Computed values

Rh(acac)3 + O → Rh(CH3C(O)CHC(CH2)O)(acac)2 + OH (reactants and products adsorbed on Rh(100)), acac: acetylacetonate; rev-vdW-DF2; length of the breaking C-H bond in the transition state 1.35 angstrom; d(H–O) at the transition state for the incipient bond 1.36 angstrom; magnitude of the imaginary vibrational wavenumber at the saddle point, slab kept rigid 1437 cm-1; q_ads(TS), net Bader charge -1.08 e; ΔE_ZPE‡ for the forward reaction -0.10 eV